Computed values

r2SCAN+rVV10 predicts that a bilayer of H-WSeTe (Se-W-Te from the bottom) sliding from AbA BaB to AbA CbC stacking (sites lettered from the bottom, anions in capitals) (remark: not checked against measurements) has an activation energy for interlayer sliding from AbA CbC stacking of 2.71 meV per unit cell and a max. interlayer shear stress (initial stacking AbA BaB) of 624 MPa.
r2SCAN+rVV10 gives a bilayer of GaSe-type Ga2SSe (S-Ga-Ga-Se from the bottom) on GaSe-type Ga2SSe (Se-Ga-Ga-S from the bottom) sliding from AbbA BaaB to AbbA CbbC stacking (sites lettered from the bottom, anions in capitals) (remark: not checked against measurements; rough, as the fitted sliding curve is poor) a sliding barrier per unit cell out of AbbA BaaB stacking of 15.64 meV per unit cell, a sliding barrier per area (out of AbbA BaaB stacking) of 1.345 meV/Å² and an interlayer sliding barrier from the AbbA CbbC stacking of 14.10 meV per unit cell.